Compound	Case	Theory	Remark	Ionisation energy [eV]
GeBiInTe4	two-dimensional structure, uniaxial strain of +2.4% parallel to the shortest primitive vector, no Poisson relaxation	PBE	doubtful	5.23